First-principles data

## N$_{2}$H$_{4}$ adsorbate on Pt(111)
r2SCAN+rVV10//rev-vdW-DF2 results
remark: the same calculation in rev-vdW-DF2 missed its lab check
E_ads (negative if bound): -1.74 eV
reaction energy of formation from gaseous NH3 and gaseous H2: 0.30 eV

## Cu (space group Fm-3m), Ta-B pair (Ta on Cu's site and interstitial B), 108-site supercell, 2.16 Å apart, sharing 4 host neighbours, B beside 5 Cu
PBEsol on rescaled r2SCAN geometries results
remark: not checked against measurements; the lone B has another site of nearly the same energy
pair binding energy (positive when binding is favorable): 0.169 eV

## ZnO (zinc oxide), Cu incorporated on the Zn sublattice complexed with the Zn vacancy, charge 0, spin 3/2, about C1 symmetry, nucleus: Zn with 4 O at 1.94 to 2.00 Å, 5.63 Å from the atom with the most spin
r2SCAN on HSE06 geometries results
remark: another electronic state than HSE06's; sensitive to the k-mesh; the isotropic part lacks core polarization
a_iso(⁶⁷Zn): -6.17 MHz
⁶⁷Zn dipolar hyperfine coupling T (A∥ = a_iso + 2T): -0.64 MHz

## clean α-Al2O3(0001) slab, C atom (bonded to 3 H and N; C-N 1.47 Å; one of 5 alike) of intact adsorbed ZrCp(NMe2)3, at a coverage of 0.73/nm²
r2SCAN+rVV10 results
remark: partly dissociated, with a bond stretched by over 18%; at best metastable, as a reacted form is lower
minimum C–H bond length: 1.09 Å
distance from C to its farthest bonded H neighbor: 1.10 Å
Δz above the uppermost heavy atom of the adsorbate-free surface: 2.9 Å

## an O vacancy near the interface of amorphous Al2O3 on amorphous SiO2, 4.1 Å into the amorphous Al2O3 from interface 2, at a site bonded to 3 Al
hybrid DFT (HSE06) results
remark: one site in one model; the carrier is trapped on other atoms nearby
M_tot (spin) for charge state +1: 1 μ_B
d_min(Al–Al) across the vacancy, q = +1: 3.30 Å
largest local magnetic moment by Hirshfeld analysis, on Al, charge state +1: 0.51 μ_B

## HfNBr2* dissociation to HfNBr* + Br* on the HfN(100) surface exposing both Hf and N
optB88-vdW//rev-vdW-DF2 results
remark: the same calculation in rev-vdW-DF2 missed its lab check; the program warned about an electronic state
forward activation barrier from the adsorbed reactant: 0.80 eV

## densified SiO2 glass, one Ne atom, one amorphous cell, at the diffusion path's bottleneck, nearest atom 1.93 Å from its center in the gas-free matrix, minimum penetrant–matrix distance Ne–O 2.20 Å
rev-vdW-DF2 on r2SCAN+rVV10 geometries results
remark: not checked against measurements; the glass is a bond-switching model
overall permeation barrier along the optimal minimum-energy path (MEP) through the glass, referenced to the isolated gas species: 1.42 eV
percolation barrier for diffusion through the glass, measured from the deepest site: 1.36 eV

## gaseous Co(PF3)2⁺, triplet, cation of: bis(trifluorophosphine)cobalt
ωB97X-D3(BJ) results
Co Hirshfeld charge: 0.32 e
Hirshfeld charge on each trifluorophosphine ligand: 0.34 e
spin population (Hirshfeld) of the cobalt atom: 2.00
Hirshfeld spin population on each trifluorophosphine ligand: 0.00

## gas-phase reaction HF + SiCl(OSiH3)3 → HCl + SiF(OSiH3)3, second reactant: a molecular model of a chloride; surface modeled: silica
ωB97X-D3(BJ) results
first reactant's reacting H–F bond length: 0.93 Å
Mayer bond order in reactant 1 of the H–F bond involved in the reaction: 0.97
reacting Si-Cl bond distance in reactant 2: 2.06 Å
Mayer bond order of the reacting Si-Cl bond in the second reactant: 1.12
net atomic charge of the reacting Si in reactant 2 by Hirshfeld partitioning: 0.57 e

## elementary step CH3CHCH2* + * → CH2CHCH2* + H* on Rh(111)
rev-vdW-DF2 results
remark: this method missed its lab check
forward activation barrier from the adsorbed reactant: 0.35 eV
transition-state energy relative to the gas-phase reactant: -0.93 eV

## homogeneous gas-phase protolytic reaction between GaF3 and HCOOH producing Ga(HCOO)F2 and HF
PBE0-D3(BJ)//ωB97X-D3(BJ) results
remark: the same calculation in ωB97M-V missed its lab check on activation energies; the saddle lies below the separated products
enthalpic barrier at 298 K from infinitely separated reactants along the singlet reaction path: -61.2 kJ/mol

## Cu substituting for Si at the Σ7 (321)[-111] symmetric tilt grain boundary in diamond-cubic Si, substituting for Si 2.2 Å from the boundary plane, charge 0, one solute atom per 1.66 nm²
DFT (r2SCAN) results
remark: not checked against measurements
ΔE_seg (bulk Si substitutional reference, negative = exothermic segregation): -0.94 eV

## Ge (germanium), Bi–vacancy pair, overall spin moment 2 μB when the defect charge is -1, 1 μB when it is -2
DFT (r2SCAN) results
remark: the spin is unsure; depends on the cell's size; such values missed their lab check
relaxation energy in charge state -1, from the equilibrium geometry of charge state -2: 0.02 eV
Huang–Rhys factor in charge state -1, starting from the geometry of charge state -2: 4.0
1D effective phonon energy ħΩ, charge -1, -1/-2 CCD: 5 meV
relaxation energy in charge state -2, from the equilibrium geometry of charge state -1: 0.03 eV
Huang–Rhys factor in charge state -2, starting from the geometry of charge state -1: 4.4
1D effective phonon energy ħΩ, charge -2, -1/-2 CCD: 6 meV

## a-InGaZnO (In:Ga:Zn = 1:2:1), O atom (neighbours Ga at 1.87 Å (which has 5 O), Zn at 1.92 Å (4 O), In at 2.04 Å (5 O); 2.71 Å from the defect) at an O vacancy (charge 0; the missing O was bonded to 1 In and 2 Ga; nearest metals In at 1.6 Å, Ga at 1.7 Å, Ga at 2.1 Å, Ga at 3.5 Å and Ga at 3.7 Å)
r2SCAN ΔSCF results
remark: not checked against measurements; a learned potential made the glass
ΔBE(O 1s) relative to the O mean in the defect-free film: -0.64 eV

## (0001) face of graphite, one impact of a neutral 36 eV Ar atom, incident along the normal, on a line that passes 0.70 Å from C at the top and 0.72 Å from C at the top, slab at 0 K
r2SCAN molecular dynamics results
remark: one trajectory, not a mean
Ar projectile depth at deepest penetration (from the topmost host atom, positive downward): -0.48 Å
shortest distance reached between the projectile and any carbon atom: 1.56 Å
maximum C recoil energy in the slab: 5.87 eV

## m-hafnia, Hf self-interstitial, charge -1, spin 1/2, about C1 symmetry, nucleus: O with 5 Hf at 2.12 to 2.30 Å, 2.19 Å from the atom with the most spin
PBEsol on HSE06 geometries results
a_iso(¹⁷O): -14.1 MHz
¹⁷O axial hyperfine parameter b with A∥ = a + 2b: -0.62 MHz
C_Q(¹⁷O): 1.52 MHz
net spin within the atom's Voronoi cell: 0.008 electrons

## Ca,Mo-codoped polar orthorhombic HfO2 (Pca2₁) with 6.25% Ca and 6.25% Mo on the cation sites, zero stress, single Hf28Ca2Mo2O64 SQS, single domain, axis 1 ∥ long axis, axis 3 ∥ P (fluorite reference)
hybrid DFT (HSE06) results
remark: not checked against measurements
elastic stiffness constant C11: 269 GPa
elastic stiffness constant C22: 370 GPa
elastic stiffness constant C33: 376 GPa
elastic stiffness constant C23: 113 GPa
elastic stiffness constant C13: 70 GPa
elastic stiffness constant C12: 94 GPa

## bare, unpassivated amorphous InGaZnO4, F atom (bonded to Ga of the surface; F-surface Ga 1.74 Å) of reacted XeF2 (split into Xe (on Zn) and 2 × F (on Ga)), at a coverage of 0.86/nm²
HSE06 ΔSCF on r2SCAN+rVV10 geometries results
remark: its lab check passed, but had no case like this; one small patch, and a learned potential made the glass; other products may be lower
F 1s XPS binding energy referred to the vacuum level of the surface before adsorption and calibrated to a single measured peak: 690.22 eV

## In-substitutional Bi in freestanding ML InSe
rev-vdW-DF2 results
remark: not checked against measurements
neutral formation energy referenced to solid Bi and solid In: 1.35 eV

## amorphous Si3N4 bearing 4.3 NH2 and 4.3 NH nm⁻² compared with amorphous SiO2 bearing 4.1 OH nm⁻², initial uptake of methoxo(methyl)bis(methylcyclopentadienyl)hafnium with no inhibitor, at 10 Pa precursor
transition-state theory on rev-vdW-DF2//r2SCAN+rVV10 (no better than guessing on published processes) results
remark: this method missed its lab check on sticking probabilities; first steps on ideal surfaces, not a film's selectivity; one patch of a glass that a learned potential made; the reference surface relaxed to a lower form; the slab has a lower form; this approach missed its lab check on selectivity
log10 of the Si3N4/SiO2 uptake rate ratio at 150 °C: -10.3
log10 of the Si3N4/SiO2 uptake rate ratio at 250 °C: -9.2
log10 of the Si3N4/SiO2 uptake rate ratio at 350 °C: -7.9

## an intermediate of the gas-phase ligand exchange Co(tmeda)Cl2 + BH3 → CoH(tmeda)Cl + BH2Cl, quartet, with both the old and the new bonds; tmeda: tetramethylethylenediamine
r2SCAN-D4//ωB97X-D3(BJ) results
remark: not checked against measurements
H − H(separated reactants) at 298 K: -79.8 kJ/mol

## gas-phase reaction In(NMe2) → In + NMe2
a collision-limit estimate on ωB97M-V//PBE0-D3(BJ) results
remark: not checked against measurements; spin-orbit coupling is treated only roughly
log10 of the upper-bound first-order rate constant (s⁻¹) in the high-pressure limit at 200 °C: -9.6
log10 of the upper-bound first-order rate constant (s⁻¹) in the high-pressure limit at 300 °C: -5.1
log10 of the upper-bound first-order rate constant (s⁻¹) in the high-pressure limit at 400 °C: -1.9

## t-phase (P42/nmc) Hf0.25Zr0.75O2 with an uncompensated O-vacancy concentration of 3.12% of O sites, fully relaxed, single Zr24Hf8O62 SQS
DFT-LDA results
remark: not checked against measurements
shortest pseudocubic lattice parameter: 5.020 Å
intermediate edge length of the pseudocubic cell: 5.020 Å
longest cell edge in the pseudocubic setting: 5.101 Å

## HCl adsorbed on Mo(110) with an Cl precoverage of 8.0 nm⁻², slab area 1.12 × 10⁻¹⁴ cm² per cell
rev-vdW-DF2 results
remark: this method missed its lab check on clean surfaces; an adsorbed state may be short-lived; it binds differently on the clean surface
shift in adsorption energy vs. the clean surface (positive if weaker): 0.17 eV

## SiHCl* on the Si-terminated RhSi(011) surface (MnP structure type, axes b < a < c)
rev-vdW-DF2 results
remark: this method missed its lab check
E_form (ref. SiH4(g), HCl(g), H2(g)): -1.95 eV

## the gas-phase dissociative electron attachment e⁻ + AlBr3(CO) → AlBr2(CO)⁻ (as loosely held pieces) + Br
CCSD(T)//ωB97X-D3(BJ) results
remark: not checked against measurements
thermochemical threshold E_th(0 K): 2.05 eV

## gaseous BMe2(OSiH3), name: dimethyl(siloxy)borane
ωB97X-D3(BJ) results
B–C interatomic distance (central atom to ligand): 1.575 Å
d(B–O): 1.374 Å
C–B–C interatomic angle: 122 °
narrowest C–B–O angle: 118 °
largest ∠C–B–O: 120 °

## hexagonal Co (cobalt) (space group No. 194), stretched along [2-1-10] with all other stress components relaxed to a constant 8 GPa hydrostatic pressure, stress and strain in excess of their hydrostatic values
DFT (r2SCAN) results
true stress at 1% elongation: 2.05 GPa
true stress at 1.75% elongation: 3.27 GPa
true stress at 2.1% elongation: 3.83 GPa
true stress at 2.5% elongation: 4.29 GPa
true stress at 3.1% elongation: 4.90 GPa
true stress at 3.8% elongation: 5.12 GPa

## wurtzite AlN with 8.33% Lu on the cation sublattice, (0001) epitaxial film, biaxial strain of +1%, alloy modelled by one Al44Lu4N48 SQS, spatially uniform P reversal passing through hexagonal BN-like layers
DFT (r2SCAN) results
remark: not checked against measurements
ferroelectric switching barrier: 335.0 meV per formula unit
energy of the switched state relative to the initial state, with the dopant sites unchanged: 0.3 meV per formula unit
½ΔP on switching, c-axis component: 123.0 μC/cm2

## TiO2 in the amorphous state, reaction Ti-O + NH3 → Ti-NH2 + H-O of one molecule with one Ti-O bond, for one 1.92 Å Ti–O bond chosen for its low-energy transition state, attacked Ti coordinated by 5 O, leaving O by 3 Ti, Ti–O–Ti angles 105° and 114° to that bond
r2SCAN+rVV10 results
remark: this method missed its lab check on reaction energies; a learned potential made the glass; other bonds change too; the search is unsure in glasses with a metal; the attacked bond doesn't fully break
ΔG_rxn (25 °C, each gas at 1 bar): 0.62 eV
ΔG_rxn (400 °C, each gas at 1 bar): 1.29 eV
ΔG_rxn (900 °C, each gas at 1 bar): 2.13 eV

## gas-phase reaction CH3CH(CH3)NCHCHNC(CH2)CH3 → CH3C(CH2)NCHCHNC(CH3)CH3 + H
a collision-limit estimate on ωB97M(2)//PBE0-D3(BJ) with Lindemann falloff results
remark: not checked against measurements
log10(k_max / s⁻¹) at 300 °C in 100 Pa N2, with k_max an upper bound on the rate constant: -13.3

## gaseous Ir(MeCp), name: (methylcyclopentadienyl)iridium
r2SCAN-D4//ωB97X-D3(BJ) results
remark: not checked against measurements; an electronic state is unsure
vertical ionisation energy (VIE): 6.50 eV